Computed values

Q: What does PBEsol on rescaled r2SCAN geometries give for P trapped at a vacancy in Rh [Fm-3m] (remark: not checked against measurements; it has a very soft mode at the vacancy, so its vibrations are rough)?
A: The log10 of the vacancies per host atom needed to trap half of the P (100 °C) is -50.6, the log10 of the vacancies per host atom needed to trap half of the P (400 °C) is -29.3 and the log10 of the vacancies per host atom needed to trap half of the P (800 °C) is -19.4.

Q: What does r2SCAN-D4//ωB97X-D3(BJ) give for the reaction OsO$_2$F$_2$(g) + e⁻ → OsO$_2$F⁻(g) + F(g) (remark: not checked against measurements)?
A: The thermochemical threshold energy at 0 K is 1.28 eV.

Task: estimate the r2SCAN+rVV10 result for the etch step (*Ge)2SiH2 + H(g) → (*Ge)SiH3 + *Ge• (H• breaking the Si-Ge back bond, from the Si side; once the site has reacted with 1 H2) on (100)-(2×1) Si$_{0.5}$Ge$_{0.5}$ with one H on each dimer atom (reactant-state bonds at one Si centre: r(Si–H) = 1.49/1.49 Å, r(Si–Ge) = 2.38/2.38 Å, cell area = 1.22 nm²) (remark: one random arrangement of the alloy).
Answer: length of the new Si-H bond in the product 1.49 Å

Q: What does HSE06 give for Mo_S point defect in suspended monolayer 2H-WS$_2$?
A: The most stable charge with Fermi level in mid gap is 0.00 e, the highest stable charge is 1 e and the lowest stable charge is -1 e.

Task: estimate the HSE06 on r2SCAN geometries result for an O atom (bonded to 1 In, 1 Ga and 1 Zn; 2.67 Å from the defect) at interstitial H (charge -1; as H on metal; nearest metals Zn at 1.7 Å, Zn at 1.8 Å, In at 2.4 Å, In at 3.2 Å and Ga at 3.2 Å) in amorphous indium gallium zinc oxide with an atomic ratio of In:Ga:Zn = 4:2:3 (remark: such values missed their lab check; a learned potential made the glass; usually not the lowest form at this charge; includes a lasting rearrangement of the glass).
Answer: quadrupole coupling C_Q of ¹⁷O 5.15 MHz

Task: estimate the r2SCAN result for TaCr2 [Fd-3m] (r2SCAN structure).
Answer: mean Fermi velocity 3.72 ×10⁵ m/s

Task: estimate the r2SCAN+rVV10 result for the reaction [C6H17N2Si]* + TiCl4 → Cl* + [C6H17N2Si]TiCl3* at a full inhibitor layer of bis(dimethylamino)dimethylsilane (bound by SiMe2(NMe2)2 → SiC6H17N2* + ½ H2; 1.9 per nm²) on bare Ru(0001) (1.57 nm² cell) (remark: not checked against measurements; from a constrained structure, not a true saddle).
Answer: transition-state energy (relative to the separated reactants) -0.66 eV

Task: estimate the HSE06 result for (O$_2$)_i in amorphous In–Ga–Zn–O (In:Ga:Zn = 1:1:2) (at a site beside a void where it rests at charge 0 as a triplet O2 molecule, with O bonded to no metal, and O bonded to Zn at 2.36 Å, Zn at 2.44 Å) (remark: a learned potential made the glass; not checked against measurements, and a related check on crystals missed; one site in one model).
Answer: effective correlation energy U -0.13 eV

Q: What does optB88-vdW//rev-vdW-DF2 give for cyclo[CH$_2$CH$_2$CH$_2$CH$_2$CHCH]/RuAl(100) adsorption system (Al-terminated surface) (remark: the same calculation in rev-vdW-DF2 missed its lab check on binding energies)?
A: The harmonic free energy of adsorption at 10 Pa (200 °C) is 0.33 eV, the harmonic free energy of adsorption at 10 Pa (300 °C) is 0.60 eV and the harmonic free energy of adsorption at 10 Pa (400 °C) is 0.87 eV.

Task: estimate the HSE06 on r2SCAN+rVV10 geometries result for a free-standing β-Ga$_2$O$_3$ ($\bar{2}$01) slab (C2/m phase) with 2 cation layers (12.2 x 3.0 x 5.8 Å reference cell for hkl, uncovered surfaces) (remark: not checked against measurements; the film left that phase as it relaxed, and what it became depends on the search; the k-mesh can miss a band edge).
Answer: ionisation energy (face with the higher vacuum level) 9.10 eV, ionisation energy (face with the lower vacuum level) 7.74 eV, electron affinity (face with the higher vacuum level) 5.32 eV, electron affinity (face with the lower vacuum level) 3.96 eV and computed band gap (counting any surface states) 3.8 eV

Task: estimate the HSE06 on r2SCAN+rVV10 geometries result for monoclinic (P21/c) HfO2 (clamped to the polar phase's (101) plane at -3% biaxial strain, in its own lowest orientation) (remark: not checked against measurements; the monoclinic phase is strongly distorted).
Answer: highest filled level relative to the polar Pca21 film's (aligned at the anions) -0.06 eV and lowest empty level relative to the polar Pca21 film's (aligned at the anions) 0.04 eV

Q: What does PBE0-D3(BJ)/SMD//B3LYP-D4 give for the H$_3$O⁺-promoted hydrolysis of the Si–N bond of the Si3N4 model cluster SiF$_3$-NH$_2$ in water (associative pathway, 3 additional explicit waters, etchant concentration 1 mol/L) (remark: this method missed its lab check; in ωB97M-V/SMD it lies below a neighboring minimum, so is no barrier from that side; probably too high, as the hydronium must stay beside the bond)?
A: The Gibbs energy of the second transition state relative to the separated reactants (H transfer, 25 °C) is 28.1 kJ/mol.

Task: estimate the ωB97M-V//ωB97X-D3(BJ) result for the gas-phase dissociation Ga(allyl)Me⁺ → Ga(allyl) + CH3⁺ (remark: not checked against measurements).
Answer: dissociation energy at 0 K 5.00 eV

Task: estimate the scalar-relativistic ωB97M-V result for an isolated pair of neutral Ni and Te atoms (lowest electronic state found, classical scattering by the repulsive part of the potential, by centre-of-mass energy) (remark: not checked against measurements).
Answer: momentum-transfer cross section (at 100 eV) 4.32 Å², momentum-transfer cross section (at 300 eV) 2.79 Å², momentum-transfer cross section (at 1000 eV) 1.53 Å² and momentum-transfer cross section (at 3000 eV) 0.811 Å²

Q: What does ωB97X-D3(BJ) give for gaseous HfCl4(py) (name: tetrachloro(pyridine)hafnium)?
A: The zero-point energy is 2.638 eV.

Q: What does rev-vdW-DF2 give for Ta(C$_2$H$_5$)Cl$_4$ on Al-terminated Al$_3$Ta(110)?
A: The net Bader charge on the adsorbate is -1.77 e, the work function change on adsorption (one adsorbate per 1.4 nm²) is 0.47 eV and the highest harmonic wavenumber of the adsorbate is 2997 cm-1.

Q: What does r2SCAN+rVV10 give for the reaction [C2H3O2]* + Mo(CO)6 → [C2H3O2]Mo(CO)5* + CO at a full inhibitor layer of acetic acid (bound by AcOH + NH2* → C2H3O2* + NH3; 4.3 per nm²), less one molecule per cell, on NH$_2$/NH-terminated amorphous Si$_3$N$_4$ (4.3 NH$_2$/nm², 4.3 NH/nm²) (surface cell area 1.16 nm²) (remark: not checked against measurements; its edge-sharing tetrahedra may be unusually reactive; one patch of a glass that a learned potential made; the slab has a lower form)?
A: The transition-state energy (relative to the separated reactants) is 0.57 eV, the activation barrier (from the adsorbed state) is 1.20 eV, the reaction energy (from the separated reactants to the adsorbed products) is 0.03 eV and the reaction energy (from the separated reactants to the separated products) is 0.20 eV.

Q: What does LAK on r2SCAN geometries give for an O atom (bonded to 1 In, 1 Ga and 1 Zn; to 2 In, 1 Ga and 1 Zn without the defect; 1.72 Å from the defect) at an O vacancy (charge +2; the missing O was bonded to 2 Ga and 1 Zn; nearest metals Ga at 1.8 Å, Zn at 2.0 Å, Ga at 2.1 Å, Ga at 3.3 Å and Ga at 3.7 Å) in a-InGaZnO$_4$ (low density, 5.53 g/cc) (remark: such values missed their lab check; a learned potential made the glass)?
A: The quadrupole coupling C_Q of ¹⁷O is 5.01 MHz.

Task: estimate the ωB97M-V//ωB97X-D3(BJ) result for the gas-phase dissociative electron attachment e⁻ + GeMe(CF3) → GeMe + CF3⁻ (remark: not checked against measurements).
Answer: thermochemical threshold energy at 0 K 1.02 eV

Task: estimate the LAK on r2SCAN geometries result for InGaZnO$_4$ in the R3m structure with 25% Ti occupancy of the Ga positions (dopant density 3.1×10²¹ cm⁻³) (Ga and Zn on separate crystal planes, periodically arranged neutral dopants, cell fixed to the undoped r2SCAN one, spin-orbit interaction omitted) (remark: not checked against measurements; dopant states pin the Fermi level, so the carrier count is an estimate).
Answer: Fermi level above the conduction band edge (undoped host with as many electrons in rigid bands) 1.533 eV and density of states at the Fermi level (undoped host with as many electrons in rigid bands) 2.4e+21 per eV per cm³

Task: estimate the RPBE result for S substituting for Si at the coincidence interface of Si-terminated CoSi2(111) with bcc Ta(110) (one solute atom per 1.22 nm², matched at 5:8 surface cells, rotated by 24.7°, Ta strained by 0.5% and -1.5%) (remark: not checked against measurements; an idealized interface, with no sites tried inside the Ta).
Answer: segregation energy from a substitutional site in bulk CoSi2 (negative if bound) (most stable site) -0.84 eV

Task: estimate the PBEsol result for Pca2₁ Hf$_{0.5}$Zr$_{0.5}$O$_2$ with 12.5% Ti on the cation sites (unstressed, one Hf$_{14}$Zr$_{14}$Ti$_4$O$_{64}$ special quasi-random structure, single-domain, long axis labelled 1, positive 3 along the polarization relative to the fluorite parent phase) (remark: not checked against measurements).
Answer: elastic constant C44 79 GPa, elastic constant C55 74 GPa and elastic constant C66 118 GPa

Q: What does r2SCAN on r2SCAN+rVV10 geometries give for one Ar atom in Si$_{40}$O$_{70}$ model of amorphous SiOₓ with x = 1.75 (at the minimum-energy site of one simulation cell, centre 3.25 Å from the closest atom of the guest-free glass, closest contact Ar···O = 3.28 Å) (remark: not checked against measurements; the glass is a bond-switching model)?
A: The solution energy (from the free gas, negative if bound) is -0.07 eV.

Q: What does ωB97M-V//ωB97X-D3(BJ) give for gaseous GaF3(NHMe2) (name: (dimethylamine)trifluorogallium)?
A: The N 2p share of the orbital emptied by vertical ionization is 45 %, the F 2p share of the orbital emptied by vertical ionization is 25 %, the H 1s share of the orbital emptied by vertical ionization is 15 %, the C 2p share of the orbital emptied by vertical ionization is 9 % and the root-mean-square radius of the orbital emptied by vertical ionization is 1.9 Å.